r²SCAN gives Y2MoN4(010) [Pnma, no. 62] a surface energy of 1.32 J/m².

r²SCAN gives Pt3B(121) [P2221, no. 17] a surface energy of 1.71 J/m².

r²SCAN predicts that the (0001) surface of MgAg2 [P-3m1] has a surface energy of 0.95 J/m².

r²SCAN predicts that the (031) surface of Y3Ge5 [Fdd2] has a surface energy of 0.85 J/m².

r2SCAN+rVV10 predicts that ScRuCuTe(210) [F-43m, no. 216] (remark: perhaps lowered by a distortion) has a surface energy of 0.75 J/m².

r2SCAN+rVV10 predicts that LiTaTe2(0001) [P63/mmc, no. 194] has a surface energy of 0.53 J/m².

r2SCAN+rVV10 gives the (10-10) face of sudburyite (palladium antimonide) [P63/mmc, no. 194] a surface energy of 0.98 J/m².

r2SCAN+rVV10 predicts that the (110) face of Ag2CdO(CO3) [Pmma, no. 51] has a surface energy of 0.66 J/m².

r2SCAN+rVV10 gives BaSr2PdBO2N(001) [P4/nmm, no. 129] a surface energy of 0.42 J/m².

r2SCAN+rVV10 gives TaPt2S4(001) [C2/m, no. 12] a surface energy of 0.17 J/m².

r²SCAN predicts that MnFe2B(111) [Pnma, no. 62] has a surface energy of 2.57 J/m².

r²SCAN predicts that Ti6NbV7S26(01-11) [P-3, no. 147] has a surface energy of 0.34 J/m².